DFT results

When Si: the Si(001) surface with 1 B, 4 P and 1 H added, structure 9caa70 is calculated with PBEsol, the E − E_initial is 0.62 eV.